r2SCAN+D3(BJ)-ATM gives an isolated sheet of TiHf$_{2}$S$_{5}$Se a calculated largest spacing between adjacent energy levels near the Fermi level of 0.764 eV and a calculated HOMO-LUMO energy gap ΔE$_{HL}$ of 0.764 eV.

HISS predicts that an isolated sheet of W$_{2}$S$_{3}$Te (remark: doubtful: the k-mesh, or the interpolation on it, may be too coarse) has a calculated largest spacing between adjacent energy levels near the Fermi level of 2.229 eV and a calculated HOMO-LUMO energy gap ΔE$_{HL}$ of 2.229 eV.